DFT results

crystal	symmetry	case	theory	lowest Γ-point phonon frequency excluding acoustic modes (imaginary reported as negative) [cm^-1]	Tr(κL)/3 at 300 K [W/m-K]	lattice contribution to the thermal conductivity normal to the c axis at 300 K [W/m-K]	direction-averaged lattice contribution to the thermal conductivity at 300 K with every element isotopically pure [W/m-K]
Mg2CdO3	P-3m1, #164	at 4 gigapascals	r2SCAN	139.0	12.97	14.24	13.49